Computed values

DFT (r2SCAN) run on Ti3P-type Ta3Ge, Te at infinite dilution finished: heat of solution of Te on Ge's site = 0.57 eV, heat of solution of Te on Ge's site at saturation = 1.38 eV, change of volume by one atom of Te on Ge's site = 6.9 Å³, binding energy of Te on Ge's site with a vacancy = 0.96 eV